formula; symmetry; case; theory; remark; result
FePt8; I4/mmm; -; HSE06; -; "electronic density of states near the Fermi level (within about 0.2 eV) 0.442 states/eV per atom; spin polarisation near the Fermi level -11.08 %; maximum site-projected spin moment 3.805 μ_B"
K2IrBr6; C2/m; (001) surface, 11.9 Å film; LDA; -; "electronic density of states near the Fermi level (within about 0.2 eV) 0.967 states/eV per atom; spin polarisation near the Fermi level -28.22 %; maximum site-projected spin moment 0.369 μ_B"
CaPt2In; P63/mmc; (10-10) surface, 3.9 Å film; r²SCAN+SOC; doubtful; electronic density of states near the Fermi level (within about 0.2 eV) 0.645 states/eV per atom
(11-20)-oriented SrCaPtAl surface; R3m; 6.5 Å thin film; HSE06; doubtful; electronic density of states near the Fermi level (within about 0.2 eV) 0.673 states/eV per atom